Simulation summary

Ti3Ir2Zn (P-3m1) by r2SCAN meta-GGA => permittivity at 633 nm (ε1) -2.0, permittivity at 633 nm (ε2) 20
Tm2Ru3Ge5 (Ibam, orthorhombic) by r2SCAN meta-GGA => permittivity at 633 nm (ε1) 12, permittivity at 633 nm (ε2) 15
BaLaPdS3 (Cmcm, orthorhombic) by r2SCAN+rVV10 => permittivity at 633 nm (ε1) 5.7, permittivity at 633 nm (ε2) 1.5
Fe2VAl (P4/mmm) by r2SCAN meta-GGA => permittivity at 633 nm (ε1) 17, permittivity at 633 nm (ε2) 39
CeIrAlH2 (P63/mmc, hexagonal) by r2SCAN meta-GGA => permittivity at 633 nm (ε1) -0.37, permittivity at 633 nm (ε2) 10
KTl2IrBr8 (P2/m, monoclinic) by r2SCAN+rVV10 => permittivity at 633 nm (ε1) 3.8, permittivity at 633 nm (ε2) 2.6
SrIrPdGa2 (I-4m2, tetragonal) by r2SCAN meta-GGA => permittivity at 633 nm (ε1) -5.6, permittivity at 633 nm (ε2) 22
NbMnCoRu (F-43m, cubic) by r2SCAN meta-GGA => permittivity at 633 nm (ε1) 12, permittivity at 633 nm (ε2) 31
BaPd2In2 (I4/mmm) by r2SCAN meta-GGA => permittivity at 633 nm (ε1) -11, permittivity at 633 nm (ε2) 8.3
ScNi4Ga2 (Fmmm, orthorhombic) by r2SCAN meta-GGA => permittivity at 633 nm (ε1) -2.2, permittivity at 633 nm (ε2) 14
HfNbB4 (P6/mmm, hexagonal) by r2SCAN meta-GGA => permittivity at 633 nm (ε1) -8.0, permittivity at 633 nm (ε2) 18
MgCu4Sn-type GdMgNi4 by r2SCAN meta-GGA => permittivity at 633 nm (ε1) -9.6, permittivity at 633 nm (ε2) 17
Mg2Au2Sn (P4/mbm, tetragonal) by r2SCAN meta-GGA => permittivity at 633 nm (ε1) -21, permittivity at 633 nm (ε2) 22
Sc2ZrGa9 (P4/mmm, tetragonal) by r2SCAN meta-GGA => permittivity at 633 nm (ε1) -3.3, permittivity at 633 nm (ε2) 32
Tl4As (P4/nbm) by r2SCAN+rVV10 => permittivity at 633 nm (ε1) -3.7, permittivity at 633 nm (ε2) 26
Mn2Ni3As (R-3m, rhombohedral) by r2SCAN meta-GGA => permittivity at 633 nm (ε1) -5.7, permittivity at 633 nm (ε2) 22
Sr4NiRh3O12 (Im-3m, cubic) by r2SCAN+U => permittivity at 633 nm (ε1) 1.8, permittivity at 633 nm (ε2) 9.1
HfTi2C2 (R-3m, rhombohedral) by r2SCAN meta-GGA => permittivity at 633 nm (ε1) 5.4, permittivity at 633 nm (ε2) 15
BaSbAs (Amm2, orthorhombic) by r2SCAN+rVV10 => permittivity at 633 nm (ε1) -2.6, permittivity at 633 nm (ε2) 9.9
LaPt2P2 (P4/nmm) by r2SCAN meta-GGA => permittivity at 633 nm (ε1) 3.7, permittivity at 633 nm (ε2) 15
MnRh3Zn3 (R-3m, rhombohedral) by r2SCAN meta-GGA => permittivity at 633 nm (ε1) -0.16, permittivity at 633 nm (ε2) 24
Sc4Ni2GaGe4 (C2/m) by r2SCAN meta-GGA => permittivity at 633 nm (ε1) 4.2, permittivity at 633 nm (ε2) 22
CuSnTe2 (P2/m, monoclinic) by r2SCAN+rVV10 => permittivity at 633 nm (ε1) 11, permittivity at 633 nm (ε2) 15
Ti10Ga3Sb3 (P-62m) by r2SCAN meta-GGA => permittivity at 633 nm (ε1) -1.5, permittivity at 633 nm (ε2) 22